The (010) surface of Rb₂PdPtO₄ in Amm2 (film 9.7 angstroms in thickness) was studied in r²SCAN, where its surface energy γ equals 0.20 J/m^2.
Within PBEsol, Hf₆N₅ in C2/m is found to have a density of states N(E) averaged over approximately E_F ± 0.4 eV of 0.341 states/eV per atom.
CdCu₅As₂S₆Se₂ in P1 (intermediate pair configuration) was studied in PET-OMAD-S (machine-learned potential), where its pair interaction energy E_int (negative values indicate attraction) equals 0.039 eV.
The (001) surface of YPo in Fm3̄m (film 6.2 angstroms in thickness) was studied in HSE06, where its work function Φ equals 3.32 eV.